First-principles data

## Ta8W [I4/mmm]
r2SCAN+rVV10 results
formation energy from the elements: -0.02 eV per atom

## Ba₁₆Co₁₅CrO₄₈ [P1̄, no. 2]
r2SCAN+U results
formation energy from the elements: -2.00 eV per atom

## Zr₃Cu₄Ge₆ [I4/mmm, no. 139]
revTPSS results
formation energy from the elements: -0.55 eV per atom

## RbIn4 [I4/mmm]
r2SCAN+rVV10 results
formation energy from the elements: -0.24 eV per atom

## Ca₂Ni₃O₈ [C2/m, no. 12]
r2SCAN+U+rVV10 results
formation energy from the elements: -1.58 eV per atom

## HgCd₂Se₃ [Cc, no. 9]
r2SCAN+rVV10 results
formation energy from the elements: -0.56 eV per atom

## ZrMo₇S₁₆ [Cm, no. 8]
r2SCAN+D4 results
formation energy from the elements: -1.03 eV per atom

## Zr₈TaSi₇O₃₂ [I4̄, no. 82]
PBE0 results
formation energy from the elements: -3.18 eV per atom